DFT results

monoclinic Fe-Pt-Al compound Fe2Pt3Al(100) (No. 12)
functional: r2SCAN
work function φ: 4.16 eV

cubic Lu-Cu-Ag compound Lu4Cu3Ag(211) (No. 229)
functional: r2SCAN
work function φ: 3.23 eV

L21 Pd2TiAl(211)
functional: r2SCAN
work function φ: 4.03 eV

Zr14NbAg2Hg2Sn (P42/m), (211) surface
functional: r²SCAN+rVV10
work function φ: 3.62 eV